First-principles data

According to HSE, ZnPd<sub>2</sub>Cu [Fm-3m, no. 225] (-0.8% isotropic strain within the (110) plane) has a calculated E<sub>gap</sub> of 0.00 eV. According to HSE, GaB<sub>2</sub>As<sub>3</sub> [Imm2, no. 44] has a calculated E<sub>gap</sub> of 1.15 eV. At the GGA-PBEsol level, LiSiNO [Pmmn, no. 59] (using the LiTiNO cell parameters) shows a calculated E<sub>gap</sub> of 2.96 eV. At the BLYP level, Au2AgSn2 [P3m1] (on the lattice of Pd2AgSn2) shows a calculated E<sub>gap</sub> of 0.00 eV. At the GGA-PBEsol level, CsKNa<sub>2</sub>Te<sub>2</sub> [P-3m1, no. 164] shows a calculated E<sub>gap</sub> of 1.91 eV. According to LC-ωPBE, Ca<sub>2</sub>MgCdO<sub>4</sub> [Cmmm, no. 65] has a calculated E<sub>gap</sub> of 8.79 eV. According to HSE, InAl<sub>3</sub>P<sub>2</sub>Sb<sub>2</sub> [R3m, no. 160] (+0.5% isotropic strain within the (0001) plane) has a calculated E<sub>gap</sub> of 1.15 eV. At the GGA-PBEsol level, GaIn<sub>2</sub>As<sub>2</sub>Sb [P3m1, no. 156] shows a calculated E<sub>gap</sub> of 0.00 eV. At the vdW-DF3-opt1 level, HfV<sub>2</sub>SiC<sub>4</sub> [P3m1, no. 156] (using the HfCr<sub>2</sub>SiC<sub>4</sub> cell parameters) shows a calculated E<sub>gap</sub> of 0.00 eV. At the PBE0 level, In<sub>2</sub>GaAlO<sub>6</sub> [P-6m2, no. 187] (+1.6% isotropic strain within the (0001) plane) shows a calculated E<sub>gap</sub> of 4.05 eV. At the HISS level, Mg<sub>2</sub>Rh [C2/m, no. 12] shows a calculated E<sub>gap</sub> of 0.00 eV. At the DD-RSH-CAM level, LuCoH<sub>6</sub> [R-3m, no. 166] (+2.25% biaxial strain in (0001), no Poisson relaxation) shows a calculated E<sub>gap</sub> of 3.17 eV. At the r²SCAN level, MgPbSeS [P1, no. 1] shows a calculated E<sub>gap</sub> of 1.98 eV. At the HSE level, Ti<sub>3</sub>In [Pmmn, no. 59] shows a calculated E<sub>gap</sub> of 0.00 eV. According to HSE12s, KNaNb<sub>2</sub>O<sub>6</sub> [R3m, no. 160] has a calculated E<sub>gap</sub> of 3.91 eV. At the HSE level, PbB<sub>2</sub>HfSe<sub>6</sub> [R-3, no. 148] shows a calculated E<sub>gap</sub> of 1.83 eV.